Calculations on C15H10N2S (space group P-1) with r2SCAN+rVV10 yield an E(VB) − E(VB−1) of 0.03 eV.

With r²SCAN, we obtain for AlPdLa (space group Pnma) a Re(ε) at 633 nm of -1.9 and an imaginary permittivity ε″ at 633 nm of 19.

Calculations on Al6Ti7 (space group R-3m) with r²SCAN yield a volume scaling exponent of the magnetic moment of 5.03 and a modulus of hydrostatic compression of 114 GPa.

With r²SCAN, we obtain for BaMg2NiZn (space group P4/mmm) a bare plasma frequency ω_pl of 3.23 eV, a root mean square (RMS) electron velocity on the Fermi surface of 4.44 ×10⁵ m/s, an electrical resistivity times electron MFP of 22.9 ×10⁻¹⁶ Ω m², a smallest intraband plasma frequency of 3.01 eV, a max. plasma freq. of 3.64 eV and a ρλ along the most favorable axis of 18.7 ×10⁻¹⁶ Ω m².

Calculations on BaPbB2O6 (space group R-3) with r²SCAN yield a calculated band gap of 2.51 eV.

Calculations on Al2RuNi (space group P4/mmm) with r²SCAN yield an imaginary dielectric function ε_2 (interband only) at 0.5 eV of 12, an imaginary dielectric function ε_2 (interband only) at 0.75 eV of 17, an imaginary dielectric function ε_2 (interband only) at 1 eV of 19, an imaginary dielectric function ε_2 (interband only) at 1.25 eV of 19, an imaginary dielectric function ε_2 (interband only) at 1.5 eV of 22 and an imaginary dielectric function ε_2 (interband only) at 2 eV of 22.

Calculations on Pu2KS6 (space group Immm) with r²SCAN yield a calculated total gap width in the non-metallic spin channel of 2.32 eV.

Calculations on MnK2P4O12 (space group Cc) with r2SCAN+U yield a calculated E_g^dir of 4.37 eV.